Computed values

amorphous Ge0.42Te0.31As0.17Sb0.1; r2SCAN+rVV10 (remark: a learned potential made the glass); harmonic specific heat at 100 K 0.193 kJ/(kg K); harmonic specific heat at 150 K 0.225 kJ/(kg K); harmonic specific heat at 200 K 0.240 kJ/(kg K); harmonic specific heat at 250 K 0.248 kJ/(kg K); harmonic specific heat at 300 K 0.252 kJ/(kg K); harmonic specific heat at 400 K 0.257 kJ/(kg K)
amorphous Si56B44 oxide; r2SCAN+rVV10 (remark: a learned potential made the glass; the cells have voids); harmonic specific heat at 500 K 1.06 kJ/(kg K); harmonic specific heat at 600 K 1.14 kJ/(kg K)
amorphous Te0.36Sb0.27As0.22Sn0.15; r2SCAN+rVV10 (remark: a learned potential made the glass); harmonic specific heat at 100 K 0.180 kJ/(kg K); harmonic specific heat at 150 K 0.200 kJ/(kg K); harmonic specific heat at 200 K 0.208 kJ/(kg K); harmonic specific heat at 250 K 0.213 kJ/(kg K); harmonic specific heat at 300 K 0.215 kJ/(kg K); harmonic specific heat at 400 K 0.217 kJ/(kg K)
amorphous molybdenum-nickel (50 at.% Mo and 50 at.% Ni); r²SCAN (remark: a learned potential made the glass; some cells are partly ordered); harmonic specific heat at 100 K 0.193 kJ/(kg K); harmonic specific heat at 150 K 0.250 kJ/(kg K); harmonic specific heat at 200 K 0.278 kJ/(kg K); harmonic specific heat at 250 K 0.293 kJ/(kg K); harmonic specific heat at 300 K 0.301 kJ/(kg K); harmonic specific heat at 400 K 0.310 kJ/(kg K)
amorphous Ge42P8Se31Te19; r2SCAN+rVV10 (remark: a learned potential made the glass); harmonic specific heat at 500 K 0.299 kJ/(kg K); harmonic specific heat at 600 K 0.301 kJ/(kg K)
amorphous Ti0.61Nb0.39Ox; r2SCAN+rVV10 (remark: a learned potential made the glass); harmonic specific heat at 100 K 0.218 kJ/(kg K); harmonic specific heat at 150 K 0.346 kJ/(kg K); harmonic specific heat at 200 K 0.447 kJ/(kg K); harmonic specific heat at 250 K 0.523 kJ/(kg K); harmonic specific heat at 300 K 0.580 kJ/(kg K); harmonic specific heat at 400 K 0.653 kJ/(kg K)
amorphous Hf0.64Al0.18Zr0.18Ox; r2SCAN+rVV10 (remark: a learned potential made the glass); harmonic specific heat at 100 K 0.127 kJ/(kg K); harmonic specific heat at 150 K 0.195 kJ/(kg K); harmonic specific heat at 200 K 0.250 kJ/(kg K); harmonic specific heat at 250 K 0.292 kJ/(kg K); harmonic specific heat at 300 K 0.323 kJ/(kg K); harmonic specific heat at 400 K 0.363 kJ/(kg K)
amorphous Ta0.75Ti0.25Ox; r2SCAN+rVV10 (remark: a learned potential made the glass); harmonic specific heat at 100 K 0.140 kJ/(kg K); harmonic specific heat at 150 K 0.209 kJ/(kg K); harmonic specific heat at 200 K 0.263 kJ/(kg K); harmonic specific heat at 250 K 0.303 kJ/(kg K); harmonic specific heat at 300 K 0.334 kJ/(kg K); harmonic specific heat at 400 K 0.374 kJ/(kg K)
amorphous hafnium silicon oxynitride (Hf0.78Si0.22O0.8N0.8); r2SCAN+rVV10 (remark: a learned potential made the glass); harmonic specific heat at 500 K 0.331 kJ/(kg K); harmonic specific heat at 600 K 0.345 kJ/(kg K)
amorphous Fe0.56B0.24Si0.2; r²SCAN (remark: a learned potential made the glass); harmonic specific heat at 500 K 0.586 kJ/(kg K); harmonic specific heat at 600 K 0.599 kJ/(kg K)
amorphous La0.59Hf0.41Ox; r2SCAN+rVV10 (remark: a learned potential made the glass); harmonic specific heat at 500 K 0.341 kJ/(kg K); harmonic specific heat at 600 K 0.349 kJ/(kg K)
amorphous Si30Ge19S37Te14; r2SCAN+rVV10 (remark: a learned potential made the glass); harmonic specific heat at 500 K 0.454 kJ/(kg K); harmonic specific heat at 600 K 0.462 kJ/(kg K)
amorphous silicon-carbon-nitrogen (31 at.% Si, 39 at.% C and 30 at.% N, ρ = 3.157 g/cm³); r2SCAN+rVV10 (remark: a learned potential made the glass); harmonic specific heat at 100 K 0.136 kJ/(kg K); harmonic specific heat at 150 K 0.285 kJ/(kg K); harmonic specific heat at 200 K 0.434 kJ/(kg K); harmonic specific heat at 250 K 0.571 kJ/(kg K); harmonic specific heat at 300 K 0.692 kJ/(kg K); harmonic specific heat at 400 K 0.884 kJ/(kg K)
amorphous Se0.54Ga0.23S0.13Ge0.1; r2SCAN+rVV10 (remark: a learned potential made the glass); harmonic specific heat at 100 K 0.227 kJ/(kg K); harmonic specific heat at 150 K 0.280 kJ/(kg K); harmonic specific heat at 200 K 0.308 kJ/(kg K); harmonic specific heat at 250 K 0.323 kJ/(kg K); harmonic specific heat at 300 K 0.332 kJ/(kg K); harmonic specific heat at 400 K 0.342 kJ/(kg K)
amorphous antimony-selenium (30 at.% Sb and 70 at.% Se); r2SCAN+rVV10 (remark: a learned potential made the glass); harmonic specific heat at 500 K 0.268 kJ/(kg K); harmonic specific heat at 600 K 0.269 kJ/(kg K)
amorphous Ta0.89La0.11Ox; r2SCAN+rVV10 (remark: a learned potential made the glass); harmonic specific heat at 500 K 0.347 kJ/(kg K); harmonic specific heat at 600 K 0.360 kJ/(kg K)
amorphous Sb40S32Se28; r2SCAN+rVV10 (remark: a learned potential made the glass); harmonic specific heat at 500 K 0.301 kJ/(kg K); harmonic specific heat at 600 K 0.303 kJ/(kg K)
amorphous In0.53Ga0.28Sn0.12Hf0.07Ox; r2SCAN+rVV10 (remark: a learned potential made the glass); harmonic specific heat at 500 K 0.439 kJ/(kg K); harmonic specific heat at 600 K 0.453 kJ/(kg K)
amorphous Si60K21Ca19 oxide; r2SCAN+rVV10 (remark: a learned potential made the glass; the cells have voids); harmonic specific heat at 500 K 0.909 kJ/(kg K); harmonic specific heat at 600 K 0.956 kJ/(kg K)
amorphous Al69Ba17Hf14 oxide; r2SCAN+rVV10 (remark: a learned potential made the glass); harmonic specific heat at 100 K 0.183 kJ/(kg K); harmonic specific heat at 150 K 0.278 kJ/(kg K); harmonic specific heat at 200 K 0.358 kJ/(kg K); harmonic specific heat at 250 K 0.423 kJ/(kg K); harmonic specific heat at 300 K 0.474 kJ/(kg K); harmonic specific heat at 400 K 0.544 kJ/(kg K)
amorphous Ge22Te55Se23; r2SCAN+rVV10 (remark: a learned potential made the glass); harmonic specific heat at 500 K 0.236 kJ/(kg K); harmonic specific heat at 600 K 0.237 kJ/(kg K)
amorphous aluminum silicon oxynitride (Al0.74Si0.26O0.765N0.577); r2SCAN+rVV10 (remark: a learned potential made the glass); harmonic specific heat at 100 K 0.205 kJ/(kg K); harmonic specific heat at 150 K 0.372 kJ/(kg K); harmonic specific heat at 200 K 0.523 kJ/(kg K); harmonic specific heat at 250 K 0.651 kJ/(kg K); harmonic specific heat at 300 K 0.754 kJ/(kg K); harmonic specific heat at 400 K 0.902 kJ/(kg K)
amorphous calcium-magnesium-lanthanum (70 at.% Ca, 20 at.% Mg and 10 at.% La); r²SCAN (remark: a learned potential made the glass); harmonic specific heat at 100 K 0.416 kJ/(kg K); harmonic specific heat at 150 K 0.474 kJ/(kg K); harmonic specific heat at 200 K 0.498 kJ/(kg K); harmonic specific heat at 250 K 0.509 kJ/(kg K); harmonic specific heat at 300 K 0.516 kJ/(kg K); harmonic specific heat at 400 K 0.523 kJ/(kg K)
amorphous B50Si50 at 2.318 g/cm³; r2SCAN+rVV10 (remark: a learned potential made the glass); harmonic specific heat at 500 K 1.09 kJ/(kg K); harmonic specific heat at 600 K 1.14 kJ/(kg K)